{"formula": "NbAs", "sg": "I41md", "case": "free-standing 1.77 nm thick (001) film, 12 atomic layers, unlike faces with the top one Nb-terminated, with 8.3 F atoms/nm² adsorbed in an ordered layer on the top face, 300 K, current along the less conductive in-plane <100> axis", "xc": "PBEsol on rescaled r²SCAN geometries", "remark": "not checked against measurements", "ballistic conductance per width [G₀/nm]": 4.56, "ballistic conductance per cross-sectional area [×10¹⁵ S/m²]": 0.202, "ratio to the bulk's ballistic conductance per area": 3.71, "ratio to the bulk's conductivity (at the same constant relaxation time)": 2.35, "ratio to the clean film's ballistic conductance (along the same crystal direction)": 0.613}
{"formula": "gas-phase reaction SnMe3(OSiH3) → SnMe3 + OSiH3", "xc": "a collision-limit estimate on ωB97M-V//PBE0-D3(BJ)", "remark": "not checked against measurements", "log10 of an upper bound on the high-pressure rate constant in s⁻¹ (200 °C)": -28.9, "log10 of an upper bound on the high-pressure rate constant in s⁻¹ (300 °C)": -20.6, "log10 of an upper bound on the high-pressure rate constant in s⁻¹ (400 °C)": -14.8}
{"formula": "H-covered Si(110)", "case": "reaction GeCl2(g) + H* → GeHCl2* (insertion in a surface bond) at a surface Si atom, 1.25 nm² cell", "xc": "RPBE//r²SCAN+rVV10", "remark": "not checked against measurements", "adsorption energy before reaction (negative if bound) [eV]": 0.09, "reaction energy (from the separated reactants to the product) [eV]": 0.02}
{"formula": "wurtzite AlN with Sr on 12.5% of the cation sites and Si on 12.5% of the cation sites", "case": "stress-free, one quasi-random Al36Sr6Si6N48 cell", "xc": "PBEsol", "remark": "the same calculation in r2SCAN+rVV10 missed its lab check", "electromechanical coupling kt² [%]": 4.4}
{"formula": "the gas-phase dissociative ionization e⁻ + HfCl3(NEtMe) → HfCl3 + NEtMe⁺ (rearranged) + 2 e⁻", "xc": "PBE0-D3(BJ)//ωB97X-D3(BJ)", "remark": "not checked against measurements", "thermochemical threshold energy at 0 K [eV]": 9.39}
{"formula": "clean ruthenium (0001) surface", "case": "reaction Ti(NMe2)4 → Ti(NMe2)3* + NMe2* (Ti(NMe2)4 = tetrakis(dimethylamido)titanium) at a full inhibitor layer of (dimethylamino)trimethylsilane (bound by SiMe3(NMe2) → SiC5H14N* + ½ H2; 1.9 per nm²), slab cell with a surface area of 1.57 nm²", "xc": "rev-vdW-DF2//r²SCAN+rVV10", "remark": "not checked against measurements; the inhibitors move aside, over an unknown barrier; the top may be a constrained point on the way into the layer", "transition-state energy (relative to the separated reactants) [eV]": 0.63, "shift of the transition-state energy by the inhibitor (inhibited less uninhibited surface, each at its best site) [eV]": 2.93}
{"formula": "amorphous Si3N4 with 4.3 NH2 and 4.3 NH per nm²", "case": "reaction imidazole → N2C3H3* + H* (by N-H scission, opening one of the surface's Si-N bonds), 1.16 nm² cell", "xc": "ωB97M-V//r²SCAN+rVV10", "remark": "r2SCAN+rVV10 missed its lab check on barriers; its edge-sharing tetrahedra may be unusually reactive; one patch of a glass that a learned potential made; the slab has a lower form", "activation barrier (from the adsorbed state) [eV]": 1.18, "transition-state energy (relative to the separated reactants) [eV]": 0.22}
{"formula": "cyclo[C(CH2CH3)(SiCl)CHCHCHCH]* → cyclo[C(CH2CH3)(Si)CHCHCHCH]* + Cl* on Ni/Si-terminated NiSi(111)", "xc": "optB88-vdW//rev-vdW-DF2", "remark": "not checked against measurements; the surface itself rearranges", "reaction energy (each species adsorbed separately) [eV]": -0.41}
{"formula": "densified amorphous SiO2", "case": "one Kr atom, at one cell's bottleneck, in a ring of 9 Si and 9 O atoms, centred 1.43 Å from the nearest atom of the undisturbed glass, closest contact Kr to O 2.59 Å", "xc": "r²SCAN on r²SCAN+rVV10 geometries", "remark": "not checked against measurements; the glass is a bond-switching model", "barrier to permeation (highest point of the easiest path through the glass, relative to the free gas) [eV]": 4.28, "barrier to diffusion (highest point of the easiest path through the glass, relative to the lowest site) [eV]": 3.40}
{"formula": "gas-phase reaction Rh(iPr-amd)(cod) + NH3 → Rh(NH2)(cod) + HiPr-amd", "case": "cod: 1,5-cyclooctadiene, iPr-amd: N,N'-diisopropylacetamidinato", "xc": "PBE0-D3(BJ)", "remark": "not checked against measurements", "reaction enthalpy at 298 K [kJ/mol]": 133.3, "reaction entropy at 298 K and 1 bar [J/(mol K)]": 63}
{"formula": "orthorhombic YPdSi", "sg": "Pmmn, orthorhombic", "case": "r2SCAN-optimized geometry with lattice parameters a < c < b", "xc": "HSE06", "mean Fermi velocity [×10⁵ m/s]": 6.05}
{"formula": "single Rh adatom on unpassivated Ti-terminated TiN(111)", "case": "no chemical reaction with the support", "xc": "PBEsol", "remark": "the same calculation in r2SCAN+rVV10 missed its lab check; includes a change of the slab's own moment; the slab's magnetism may be an artefact", "binding energy against the free atom (positive if bound) [eV]": 7.08}
{"formula": "solid Cu(C9H15N2)2 (C9H15N2 has SMILES CCN=C(C)C=C1CCC[N-]1)", "case": "molecular crystal, SG C2/c, 2 f.u./primitive cell", "xc": "r²SCAN+rVV10//rev-vdW-DF2", "remark": "the same calculation in rev-vdW-DF2 missed its lab check on differences between like compounds; melting and decomposition are ignored", "log10 of the vapor pressure in Pa (25 °C)": -5.9, "log10 of the vapor pressure in Pa (125 °C)": 0.2, "log10 of the vapor pressure in Pa (175 °C)": 2.2, "log10 of the vapor pressure in Pa (225 °C)": 3.8, "sublimation temperature at a vapor pressure of 1 Torr [K]": 446}
{"formula": "cubic ZrC", "sg": "Fm-3m, cubic", "case": "hydrogen hopping between interstitial positions, quantum tunnelling not included", "xc": "r²SCAN + harmonic transition-state theory", "remark": "not checked against measurements; most of the impurity would be trapped at vacancies, so a measured diffusivity would be lower", "log10 of the diffusivity in m²/s (100 °C)": -15.5, "log10 of the diffusivity in m²/s (400 °C)": -11.7, "log10 of the diffusivity in m²/s (800 °C)": -9.9, "activation energy of diffusion (Arrhenius slope at 400 °C) [eV]": 0.65, "log10 of the diffusion prefactor D0 in m²/s (400 °C)": -6.9}
{"formula": "gaseous [AlI3]2", "xc": "PBE0-D3(BJ)", "dipole moment [D]": 0.67, "HOMO energy [eV]": -7.72, "computed HOMO-LUMO gap [eV]": 5.38, "zero-point energy [kJ/mol]": 17.2, "standard entropy at 298 K [J/(mol K)]": 552, "harmonic wavenumber of the strongest infrared band [cm-1]": 321}
{"formula": "interstitially incorporated Cu in H-containing amorphous SiOCN (11% H)", "case": "charge state 0, averaged over cells", "xc": "DD-PBE0 on r²SCAN geometries", "remark": "not checked against measurements; the glass is a bond-switching model", "barrier to migrate 10 Å from its lowest site [eV]": 1.67}
{"formula": "amorphous Ta2O5 with 4.7 OH per nm²", "case": "reaction O-H* + AlMe2(OiPr) → O-AlMe(OiPr)* + CH4 (first ligand exchange), 1.27 nm² cell", "xc": "r²SCAN+rVV10", "remark": "this method missed its lab check on barriers; one patch of a glass that a learned potential made; the saddle covers only part of the step", "activation barrier (from the adsorbed state) [eV]": 0.66, "transition-state energy (relative to the separated reactants) [eV]": -1.91, "reverse barrier (from the adsorbed products) [eV]": 1.81}
{"formula": "N2 interstitial in amorphous In-Ga oxide with a cation ratio of In:Ga = 1:2", "case": "at a site beside a void where it rests at charge 0 as an N2 molecule, with N bonded to In at 2.55 Å, and N bonded to Ga at 2.12 Å, Fermi level at the conduction band minimum, against N2 gas", "xc": "HSE06", "remark": "a learned potential made the glass; not checked against measurements; without dispersion; one site in one model", "formation energy (charge 0) [eV]": 2.26}
{"formula": "amorphous InGaZnO4 quenched at 270 K/ps", "case": "Ga atom (bonded to 4 O at 1.82 to 1.89 Å) (the highest in coupling of 3 such), quenched sample no. 6, free of defects", "xc": "LAK on r²SCAN geometries", "remark": "such values missed their lab check; a learned potential made the glass", "quadrupole coupling C_Q of ⁷¹Ga [MHz]": 31.3}
{"formula": "H interstitial in amorphous Ga-Zn-O (Ga:Zn = 1:5)", "xc": "HSE06 (relaxed in HSE06)", "remark": "a learned potential made the glass; not checked against measurements; the RPA puts such levels lower in energy", "standard deviation over samples of the transition level (+1/-1, between each charge's most stable site, counting only the hydride at -1) [eV]": 0.16}
{"formula": "monoclinic Pd5As", "sg": "C2/m, monoclinic", "case": "relaxed using the r2SCAN functional, a the shortest axis and c the longest", "xc": "r²SCAN + SOC + Boltzmann transport with a constant mean free path", "remark": "not checked against measurements", "transverse orbital magnetoresistance Δρ/ρ (averaged over three axes, with field times mean free path at 100 T nm) [%]": 1.8, "transverse orbital magnetoresistance Δρ/ρ (averaged over three axes, with field times mean free path at 1000 T nm) [%]": 47, "longitudinal orbital magnetoresistance Δρ/ρ (averaged over three axes, with field times mean free path at 100 T nm) [%]": 1.0, "longitudinal orbital magnetoresistance Δρ/ρ (averaged over three axes, with field times mean free path at 1000 T nm) [%]": 27}
{"formula": "gas-phase reaction PdCp2 → PdCp + Cp", "xc": "a collision-limit estimate on ωB97M-V//PBE0-D3(BJ)", "remark": "not checked against measurements; unsure, as CCSD(T) disagrees; a ground state's spin is unsure; a structure keeps a stray imaginary mode", "log10 of an upper bound on the high-pressure rate constant in s⁻¹ (200 °C)": -5.7, "log10 of an upper bound on the high-pressure rate constant in s⁻¹ (300 °C)": -1.2, "log10 of an upper bound on the high-pressure rate constant in s⁻¹ (400 °C)": 1.9}
{"formula": "the gas-phase reaction Ga(NEt2)3 → Ga(NEt2)2 + NEt2", "xc": "r²SCAN-D4//PBE0-D3(BJ)", "remark": "not checked against measurements", "bond dissociation enthalpy at 298 K [kJ/mol]": 272.2}
{"formula": "H2S adsorbed on hydroxylated tetragonal SrTiO3(001), SrO-ended, with 3.3 OH that bridge two Sr and 3.3 lattice OH per nm²", "case": "coverage 0.83 per nm², reacted: split into SH (on Sr) and H (on O), 1 S-H bond opened", "xc": "ωB97M-V//r²SCAN+rVV10", "remark": "not checked against measurements; the real surface's reconstruction is left out; the surface is metastable, as it has a lower form; other products may be lower", "reactive adsorption energy from the gas (negative if exothermic) [eV]": -1.33}